crystal, symmetry, functional, result
TaTi2MoP4, "Pmm2, orthorhombic", PBEsol+SOC, magnetization M 0.08 Bohr magnetons per atom
Ba2Ag2SeTeBr2, "P4mm, tetragonal", HSE06, formation energy from the elements -1.48 eV atom⁻¹
Mg4BeCdTe6, Cm, optPBE-vdW, mean atomic volume 32.7 Å^3/atom
IrAl6Si2, P-62m, rVV10, mean atomic volume 16.4 Å^3/atom